With HISS, we obtain for the (11-20) surface of MoCo3Si5 [P3m1] (5.7 Å film) a density of states within about 0.2 eV of the Fermi energy of 0.344 states/eV per atom.
Calculations on Y₂ScAu [Imm2] with LDA (VWN) yield a density of states within about 0.2 eV of the Fermi energy of 1.076 states/eV per atom and an avg. Fermi velocity v_F of 2.529 10⁵ m/s.
With PBEsol, we obtain for VB₃ [C2/m] a density of states within about 0.2 eV of the Fermi energy of 0.186 states/eV per atom, a Voigt–Reuss–Hill shear modulus of 248.7 GPa, a Hill Young's modulus E_H of 575.2 GPa, a Hill-averaged Poisson ratio of 0.157, a longitudinal sound speed in the polycrystalline material of 11.59 km s⁻¹ and a v_t (polycrystal) of 7.393 km s⁻¹.
Calculations on the (010) surface of CuTiGe [Pnma] (7.6 Å film) with HSE06 yield a density of states within about 0.2 eV of the Fermi energy of 0.489 states/eV per atom.